Simulation summary

Formula, Space group, System, Functional, Calculated E_gap [eV]
SnSiTe, -, two-dimensional crystal, PBEsol, 0.00
ordered Sc0.6In0.4N, "R-3m, no. 166", -1.6% biaxial strain in the (0001) plane, PBEsol, 0.46
CdSn2Zn3O6, "Pmm2, no. 25", at 6 GPa, PBE+D3(BJ), 0.00
MgHgZnS3, P3m1, "-2.4% biaxial strain in the (0001) plane, other dimensions held", GW (G0W0@PBE), 1.71